Calculated properties

Task: estimate the r²SCAN+rVV10 result for the reaction Si-N + H2O → Si-OH + H-N of one molecule with one Si-N bond in hydrogenated amorphous silicon carbonitride (SiCN:H) with 39% H (modelled as Si36N22C28H54) (at one 1.75 Å bond picked for a low transition state, with the attacked Si bonded to 1 H and 3 N, and the leaving N to 3 Si at angles of 113° and 122° to the bond) (remark: the glass is a bond-switching model).
Answer: ZPE correction to the energy of the reactant complex (relative to the isolated molecule and pristine glass) 0.05 eV and ZPE-corrected minus uncorrected reaction energy (both measured from the free gas and the empty glass) 0.11 eV